Task: estimate the HISS result for N on O's site next to a vacancy of O in alpha-Al2O3 (space group R-3c) (net spin 0 μB at charge +1 and 1 μB at charge 0).
Answer: generalized coordinate change ΔQ, charge states +1/0 1.91 amu^½ Å and largest atomic displacement between the +1 and 0 charge states 0.20 Å

Task: estimate the HSE06 hybrid DFT result for Au on Al's site in wurtzite AlN (space group P63mc) (net spin 3 μB at charge +1 and 2 μB at charge 0).
Answer: generalized coordinate change ΔQ, charge states +1/0 2.09 amu^½ Å and largest atomic displacement between the +1 and 0 charge states 0.13 Å

Q: What does HSE06 hybrid DFT give for the H$_{\mathrm{i}}$-Sc$_{\mathrm{Si}}$ complex in 4H-SiC (cubic-like Si lattice site (k), N↑ − N↓ = 1 at charge -1 and 0 at charge -2 (moments in μB), local-minimum but not lowest-energy structure at charge -1) (remark: one charge is never the lowest (negative U))?
A: The generalized coordinate change ΔQ, charge states -1/-2 is 1.31 amu^½ Å and the largest atomic displacement between the -1 and -2 charge states is 0.22 Å.

Task: estimate the r2SCAN meta-GGA result for the Lu$_{\mathrm{Hf}}$-Lu$_{\mathrm{Hf}}$ complex in baddeleyite-type HfO$_{2}$ (M$_{tot}$ = 0 μ_B at q = 0, M$_{tot}$ = 1 μ_B at q = -1, metastable state at q = -1) (remark: one charge is never the lowest (negative U)).
Answer: generalized coordinate change ΔQ, charge states 0/-1 7.74 amu^½ Å and largest atomic displacement between the 0 and -1 charge states 1.46 Å